First-principles data

Within r2SCANh, Ga₃₂BiAs₈P₂₃ (space group P-42m) is found to have a calculated band gap of 1.93 eV.

Within HSE06, HfTa₃SiB₃O₁₆ (space group P-4m2) is found to have a calculated band gap of 4.80 eV.